Crystal & Symmetry & System & Functional & Remark & Surface energy σ [J m⁻²] & experiment \\
\hline
marcasite FeTe2 & Pnnm & (001) surface, 5.8 Å film & vdW-DF-cx & doubtful: it includes the strain energy of another functional's geometry & 1.3 & - \\
fcc gold & - & (110) surface plane, 13.3 Å film & DFT-PBE & - & 0.9 & Au (fcc, Fm-3m): mean surface energy 1.4 J/m² (solid surface tension) \\